Calculations on RbTlSe [P3m1] with r²SCAN+rVV10 yield an electron effective mass of 0.38 m_e.
Calculations on NH4TlCl4 [I41/a] with r²SCAN+rVV10 yield an electron effective mass of 0.81 m_e.
With r²SCAN+rVV10, we obtain for RbHoGeS3 [P21/m] an electron effective mass of 0.51 m_e.
With r²SCAN+U, we obtain for K3FeV2O8 [P-3m1] an electron effective mass of 2.30 m_e.
With r²SCAN+U, we obtain for K2CoCl4F2 [C2/m] an electron effective mass of 3.50 m_e.
Calculations on NiTi2(PO4)3 [R-3c] with r²SCAN+U yield an electron effective mass of 24.00 m_e.
Calculations on Cs4FeSbCl12 [P4/mmm] with r²SCAN+U+rVV10 yield an electron effective mass of 1.60 m_e.
Calculations on Fr2KInBr6 [Fm-3m] with r²SCAN+rVV10 yield an electron effective mass of 0.45 m_e.
Calculations on AgPdPtO4 [Imma] with r2SCAN meta-GGA yield an electron effective mass of 0.84 m_e.
With r²SCAN+rVV10, we obtain for Cs2KPmCl6 [P21/c] an electron effective mass of 3.60 m_e.
With r²SCAN+U, we obtain for titanium(IV) sulfite [P21/c] an electron effective mass of 2.50 m_e.
Calculations on SrCaMnS3 [Pnma] with r2SCAN meta-GGA yield an electron effective mass of 0.86 m_e.
With r2SCAN meta-GGA, we obtain for double perovskite Sr2YBiO6 an electron effective mass of 0.67 m_e.
With r²SCAN+U, we obtain for CsCdUBr6 [P312] an electron effective mass of 0.81 m_e.
With r²SCAN+rVV10, we obtain for CuSbS2 [Pnma] an electron effective mass of 0.54 m_e.
With r²SCAN+rVV10, we obtain for Rb3Y2SbTe6 [C2/m] an electron effective mass of 1.40 m_e.
With r²SCAN+U, we obtain for MgInMoO4 [Imma] an electron effective mass of 0.36 m_e.
Calculations on BaS3 [P-421m] with r²SCAN+rVV10 yield an electron effective mass of 0.78 m_e.
Calculations on strontium zincate [Pnma] with r2SCAN meta-GGA yield an electron effective mass of 0.35 m_e.
Calculations on CoMn2V3(PO4)6 [P1] with r²SCAN+U yield an electron effective mass of 7.70 m_e.
Calculations on Rb2PdIBr3 [Amm2] with r²SCAN+rVV10 yield an electron effective mass of 0.78 m_e.
Calculations on NaTl4Cl5 [C2/m] with r²SCAN+rVV10 yield an electron effective mass of 0.41 m_e.
With r²SCAN+rVV10, we obtain for KPtH2Cl8 [P-1] an electron effective mass of 20.00 m_e.
Calculations on Sn2SeS [Pmn21] with r²SCAN+rVV10 yield an electron effective mass of 0.25 m_e.
Calculations on Bi2MnF12 [P1] with r²SCAN+U yield an electron effective mass of 3.40 m_e.
Calculations on BaSrZnS3 [Pnma] with r²SCAN+rVV10 yield an electron effective mass of 0.47 m_e.
Calculations on BeInPO4 [Pna21] with r2SCAN meta-GGA yield an electron effective mass of 0.89 m_e.
With r²SCAN+rVV10, we obtain for Rb2HgPdCl6 [I4/mmm] an electron effective mass of 0.60 m_e.
Calculations on Li3CeSc2Se6 [C2/m] with r2SCAN meta-GGA yield an electron effective mass of 0.73 m_e.
With r²SCAN+rVV10, we obtain for KTlSe [P21/m] an electron effective mass of 0.42 m_e.
Calculations on RbKSe3 [Cmc21] with r²SCAN+rVV10 yield an electron effective mass of 0.52 m_e.
Calculations on KCdPdCl6 [C2] with r²SCAN+rVV10 yield an electron effective mass of 17.00 m_e.